Calculated properties

compound  symmetry  case  functional  remark  result
ordered In₀.₆Ga₀.₂Al₀.₂As  R3m  -  HSE06  doubtful: it includes the strain energy of another functional's geometry  formation enthalpy -0.4 eV per atom
ordered Ga₀.₂₅Al₀.₇₅N  P-4m2  -  r²SCAN  -  lattice constant a 3.115 Å; c-axis lattice parameter 8.787 Å; volumetric mass density 4.025 g/cm^3; mean nearest-neighbour (NN) spacing 1.898 Å; shortest center-to-vertex distance in the Al coordination polyhedron 1.887 Å; longest Al bond length in the first coordination shell 1.896 Å
CLaSi₂W₂  P4/mmm  -  GGA-PBEsol  -  basal-plane ρλ 14.49 10⁻¹⁶ Ω m²; c-axis resistivity–mean free path product 17.74 10⁻¹⁶ Ω m²; ν_H 0.239; polycrystalline longitudinal sound velocity 5.972 km/s; speed of sound (shear waves, polycrystal) 3.496 km/s; θ_D from elastic constants 457.6 K
CaAg₄P₂ (calcium silver phosphide)  Cmmm  -  HISS  without LO-TO splitting  top zone-centre optical mode 434 1/cm
TiRhBi  F-43m  -  r²SCAN  -  reciprocal of the direction-averaged inverse hole effective mass 0.575 mₑ
ZrTiSi (zirconium titanium silicide)  P4/nmm  -  r²SCAN-L  -  formation enthalpy -0.8 eV per atom
GaPSeSi  P3m1  in the unit cell of GaPSiS  PBEsol+D3(BJ)  -  theoretical energy gap 0.0 eV
Hf₅FeS₆ (hafnium iron sulfide)  P-31m  -  r²SCAN  not the ground state  density of states N(E) averaged over approximately E_F ± 0.4 eV 0.414 states/eV per atom; spin polarization near E_F 7.05 %; Γ-point frequency of the computational cell's topmost phonon branch 348.2 1/cm; maximum site-projected spin moment 3.120 μ_B
Li₂CdI₄ (lithium cadmium iodide)  I-42m  -  PET-OMat-S (machine-learned potential)  -  bulk modulus B 8 GPa
CaMg₃Se₄ (calcium magnesium selenide)  Cm  -1.2% axial strain in the [010] direction  vdW-DF-cx  -  theoretical smallest valence-to-conduction band gap at the same k-point 2.723 eV
NaTlTe₂ (sodium thallium telluride)  P-4m2  -  r²SCAN  -  V/N 40 Å^3/atom
δ′-NTi₂  -  biaxial ε_∥ = -3%, (100) plane  LDA  -  softest optical mode frequency at q = 0 (negative if unstable) 228.3 1/cm